Calculated properties

When Hf2WSb [P4/mmm, no. 123] is calculated with DFT (r2SCAN), the enthalpy of formation is -0.21 eV/atom.
We ran DFT-PBEsol on InAlS3 [R3c, no. 161] and found that its enthalpy of formation is -0.83 eV/atom.
We ran DFT (r2SCAN) on Zr3Pd4Bi4 [I-42m, no. 121] and found that its enthalpy of formation is -0.61 eV/atom.
When Al5Sb3O3 [Pmm2, no. 25] is calculated with SCAN, the enthalpy of formation is -1.22 eV/atom.
When CoNiB2 [Amm2] is calculated with DFT-PBEsol, the enthalpy of formation is -0.37 eV/atom.
When MgCdZnS3 [Imm2, no. 44] is calculated with DFT (r2SCAN), the enthalpy of formation is -1.15 eV/atom.
When Ga7P2Bi4Sb [R3m, no. 160] is calculated with r2SCAN+rVV10, the enthalpy of formation is -0.07 eV/atom.
We ran DFT-PBEsol on Ti3MoWAl [I4/mmm, no. 139] and found that its enthalpy of formation is -0.20 eV/atom.
We ran DFT-PBEsol on Cr4NiGaS8 [F-43m, no. 216] and found that its enthalpy of formation is -0.71 eV/atom.
When NbWMoC3 [Amm2, no. 38] is calculated with hybrid DFT (HSE06), the enthalpy of formation is -0.18 eV/atom.
We ran MS2 on TiNbC2 [R3m] (remark: doubtful: it includes the strain energy of another functional's geometry) and found that its enthalpy of formation is -0.55 eV/atom.
We ran DFT (LDA) on Cs3KMoWO8 [P3m1] (remark: doubtful: it includes the strain energy of another functional's geometry) and found that its enthalpy of formation is -2.42 eV/atom.
We ran DFT-PBEsol on NaLaHf2O6 [R3, no. 146] (remark: doubtful) and found that its enthalpy of formation is -3.28 eV/atom.
When RuZn3 [Pmmm, no. 47] is calculated with hybrid DFT (HSE06) (remark: doubtful: it includes the strain energy of another functional's geometry), the enthalpy of formation is 0.01 eV/atom.
When Cs2HgSe [Fm-3m, no. 225] is calculated with DFT (r2SCAN), the enthalpy of formation is -0.94 eV/atom.
When KYSSe [R3m, no. 160] is calculated with MS1, the enthalpy of formation is -1.99 eV/atom.
When ordered WS0.5Se1.5 [P-3m1, no. 164] is calculated with PET-MAD-S 1.6 (machine-learned potential) (remark: doubtful: it includes the strain energy of another functional's geometry), the enthalpy of formation is -0.45 eV/atom.
When Sc2Hf2O7 [C2/m, no. 12] is calculated with MACE-MPA-0 (machine-learned potential), the enthalpy of formation is -3.60 eV/atom.
We ran TPSS on ordered Ba0.5Sr0.5IrGe3 [Amm2, no. 38] (remark: doubtful: it includes the strain energy of another functional's geometry) and found that its enthalpy of formation is -0.57 eV/atom.
When Mn3Te4 [R-3m] is calculated with vdW-DF-C09 (remark: doubtful: it includes the strain energy of another functional's geometry), the enthalpy of formation is 0.06 eV/atom.
We ran r2SCAN+rVV10 on AgCuPbSiTe4 [I-4, no. 82] and found that its enthalpy of formation is -0.11 eV/atom.
We ran PET-MAD-S 1.6 (machine-learned potential) on ordered Zr1.5Hf0.5N [Amm2, no. 38] and found that its enthalpy of formation is -1.41 eV/atom.
When NaCd2AlSe3S [Cm, no. 8] is calculated with DFT-PBEsol, the enthalpy of formation is -0.81 eV/atom.
We ran r2SCAN+D3(BJ) on BaGaTaO5 [C2/c] (remark: doubtful: it includes the strain energy of another functional's geometry) and found that its enthalpy of formation is -2.93 eV/atom.